DFT results

- GaN (P63mc) with Hf on 6.25% of the Ga sites (2.7×10²¹ cm⁻³), periodic array of neutral dopants, at the undoped r2SCAN lattice, no spin-orbit coupling: LAK on r2SCAN geometries (remark: not checked against measurements) mean energy of the lowest Hf d level in the conduction band (above the valence band edge) 4.72 eV, bottom of the lowest Hf d level in the conduction band (above the valence band edge) 4.51 eV, top of the lowest Hf d level in the conduction band (above the valence band edge) 5.04 eV, filling of the lowest Hf d level in the conduction band 0.0 %, share on Hf of the lowest Hf d level in the conduction band 55 %